In0.4375Al0.5625As0.0625P0.9375/Ga0.5625Al0.4375As heterojunction, coherently strained to (001)-oriented GaAs; HSE06 + SOC; conduction band offset E_c(second layer) − E_c(first layer): 0.262 eV; valence band offset E_v(first layer) − E_v(second layer): -0.494 eV; computed energy gap of the first layer: 2.147 eV; computed energy gap of the second layer: 1.916 eV
Mg0.75Hg0.25Te/CdTe heterojunction, coherently strained to (001)-oriented CdTe; HSE06 + SOC; conduction band offset E_c(second layer) − E_c(first layer): -0.215 eV; valence band offset E_v(first layer) − E_v(second layer): -0.317 eV; computed energy gap of the first layer: 1.799 eV; computed energy gap of the second layer: 1.266 eV
Sn0.125Si0.875/Ge0.125Si0.875 heterojunction, coherently strained to (001)-oriented Si; HSE06 + SOC; conduction band offset E_c(second layer) − E_c(first layer): 0.066 eV; valence band offset E_v(first layer) − E_v(second layer): 0.357 eV; computed energy gap of the first layer: 0.600 eV; computed energy gap of the second layer: 1.022 eV
ZnO/Mg0.125Cd0.0625Zn0.8125O on ZnO(0001); HSE06 + SOC; conduction band offset E_c(second layer) − E_c(first layer): 0.000 eV; computed energy gap of the first layer: 2.472 eV; computed energy gap of the second layer: 2.533 eV
Zn0.5Hg0.5S/Mg0.875Cd0.125S heterojunction, coherently strained to (001)-oriented GaAs; HSE06 + SOC; conduction band offset E_c(second layer) − E_c(first layer): 1.413 eV; valence band offset E_v(first layer) − E_v(second layer): 1.060 eV; computed energy gap of the first layer: 1.577 eV; computed energy gap of the second layer: 4.050 eV
Ca0.5Sr0.5SnO3/SrTi0.25Zr0.75O3 heterojunction, coherently strained to (001)-oriented Ca0.5Sr0.5SnO3; a dielectric-dependent hybrid + SOC (remark: this method failed a lab check: barrier for electrons); conduction band offset E_c(second layer) − E_c(first layer): 0.582 eV
KTaO3/BaTiO3 heterojunction, coherently strained to (001)-oriented KTaO3; a dielectric-dependent hybrid + SOC (remark: this method failed a lab check: barrier for electrons); conduction band offset E_c(second layer) − E_c(first layer): -0.214 eV
CdS/CdS0.625Se0.375 on Zn0.125Mg0.875Se(001); HSE06 + SOC; conduction band offset E_c(second layer) − E_c(first layer): -0.057 eV; valence band offset E_v(first layer) − E_v(second layer): -0.283 eV; computed energy gap of the first layer: 2.080 eV; computed energy gap of the second layer: 1.740 eV
In0.375Ga0.625As0.4375Sb0.5625/InAs on InAs(001); HSE06 + SOC; conduction band offset E_c(second layer) − E_c(first layer): -0.416 eV; valence band offset E_v(first layer) − E_v(second layer): 0.392 eV; computed energy gap of the first layer: 0.323 eV; computed energy gap of the second layer: 0.300 eV
AlAs/Al0.0625Ga0.9375As0.5P0.5 heterojunction, coherently strained to (001)-oriented GaAs0.3125P0.6875; HSE06 + SOC; conduction band offset E_c(second layer) − E_c(first layer): 0.468 eV; valence band offset E_v(first layer) − E_v(second layer): -0.240 eV; computed energy gap of the first layer: 1.734 eV; computed energy gap of the second layer: 1.961 eV
In0.0625Al0.3125Ga0.625Sb/GaSb on InAs(001); HSE06 + SOC; conduction band offset E_c(second layer) − E_c(first layer): -0.237 eV; valence band offset E_v(first layer) − E_v(second layer): -0.114 eV; computed energy gap of the first layer: 0.961 eV; computed energy gap of the second layer: 0.610 eV
Si0.75Ge0.25/Si0.90625Ge0.09375 on Si0.75Ge0.25(001); HSE06 + SOC; conduction band offset E_c(second layer) − E_c(first layer): -0.130 eV; valence band offset E_v(first layer) − E_v(second layer): 0.096 eV; computed energy gap of the first layer: 1.020 eV; computed energy gap of the second layer: 0.986 eV
In0.875Al0.0625Ga0.0625P/Ga0.1875In0.8125As heterojunction, coherently strained to (001)-oriented InP; HSE06 + SOC; conduction band offset E_c(second layer) − E_c(first layer): -0.512 eV; valence band offset E_v(first layer) − E_v(second layer): -0.523 eV; computed energy gap of the first layer: 1.456 eV; computed energy gap of the second layer: 0.421 eV
Ga0.875Al0.125As/AlP0.4375As0.5625 heterojunction, coherently strained to (001)-oriented GaAs; HSE06 + SOC; conduction band offset E_c(second layer) − E_c(first layer): -0.181 eV; valence band offset E_v(first layer) − E_v(second layer): 0.655 eV; computed energy gap of the first layer: 1.439 eV; computed energy gap of the second layer: 1.914 eV
Cd0.6875Zn0.3125S/Ge heterojunction, coherently strained to (110)-oriented Ge; HSE06 + SOC (remark: this method failed a lab check: barrier for electrons); conduction band offset E_c(second layer) − E_c(first layer): 0.318 eV
InSb0.25As0.75/GaSb0.5625As0.4375 heterojunction, coherently strained to (001)-oriented InAs; HSE06 + SOC; conduction band offset E_c(second layer) − E_c(first layer): 0.416 eV; valence band offset E_v(first layer) − E_v(second layer): -0.191 eV; computed energy gap of the first layer: 0.063 eV; computed energy gap of the second layer: 0.287 eV
Ge0.21875Si0.78125/Ge0.03125Si0.96875 heterojunction, coherently strained to (001)-oriented Si0.96875Sn0.03125; HSE06 + SOC; conduction band offset E_c(second layer) − E_c(first layer): -0.143 eV; valence band offset E_v(first layer) − E_v(second layer): 0.143 eV; computed energy gap of the first layer: 1.031 eV; computed energy gap of the second layer: 1.031 eV
AlAs/In0.4375Al0.5625As0.375P0.625 heterojunction, coherently strained to (001)-oriented GaAs; HSE06 + SOC; conduction band offset E_c(second layer) − E_c(first layer): 0.082 eV; valence band offset E_v(first layer) − E_v(second layer): -0.035 eV; computed energy gap of the first layer: 1.971 eV; computed energy gap of the second layer: 2.019 eV
AlP/AlP0.6875As0.3125 heterojunction, coherently strained to (001)-oriented AlP0.6875As0.3125; HSE06 + SOC; conduction band offset E_c(second layer) − E_c(first layer): 0.137 eV; valence band offset E_v(first layer) − E_v(second layer): -0.170 eV; computed energy gap of the first layer: 2.128 eV; computed energy gap of the second layer: 2.094 eV
InP0.5625As0.4375/InP heterojunction, coherently strained to (001)-oriented InP; HSE06 + SOC; conduction band offset E_c(second layer) − E_c(first layer): 0.199 eV; valence band offset E_v(first layer) − E_v(second layer): 0.289 eV; computed energy gap of the first layer: 0.896 eV; computed energy gap of the second layer: 1.384 eV
β-Al1.25In0.25Ga0.5O3/β-AlGaO3 on β-Al1.25In0.25Ga0.5O3(−201); a dielectric-dependent hybrid + SOC; conduction band offset E_c(second layer) − E_c(first layer): 0.069 eV; computed energy gap of the first layer: 6.013 eV; computed energy gap of the second layer: 6.209 eV
InSb0.875P0.125/Cd0.875Mg0.125S0.1875Te0.8125 heterojunction, coherently strained to (110)-oriented InSb0.875P0.125; HSE06 + SOC (remark: this method failed a lab check: barrier for electrons); conduction band offset E_c(second layer) − E_c(first layer): 0.387 eV
GaAs/In0.1875Al0.5Ga0.3125As0.4375P0.5625 on GaAs(001); HSE06 + SOC; conduction band offset E_c(second layer) − E_c(first layer): 0.172 eV; valence band offset E_v(first layer) − E_v(second layer): 0.514 eV; computed energy gap of the first layer: 1.304 eV; computed energy gap of the second layer: 1.991 eV
Sr0.5Pb0.5ZrO3/LaSc0.25Lu0.75O3 on LaSc0.25Lu0.75O3(001); a dielectric-dependent hybrid + SOC (remark: this method failed a lab check: barrier for electrons); conduction band offset E_c(second layer) − E_c(first layer): 1.518 eV